DFT results

1. Zr$_{3}$ZnGa$_{3}$ (space group #12): DFT-r2SCAN ε$_{2}$ at 3 eV excluding the intraband (Drude) term 14, ε$_{2}$ at 5 eV excluding the intraband (Drude) term 11